With HSE06, we obtain for the O(N)–O(N) complex in aluminum nitride (AlN) (charge -1, spin 1/2, about C1 symmetry, nucleus: Al with 1 O at 1.80 Å, 2 N at 1.90 to 1.91 Å and 1 Al at 2.54 Å, 2.9 Å from the atom with the most spin) (remark: this charge is never the stable one; the isotropic part lacks core polarization) a ²⁷Al Fermi contact coupling A_iso of 196 MHz and a ²⁷Al dipolar hyperfine coupling b (A∥ = a_iso + 2b) of 20.4 MHz.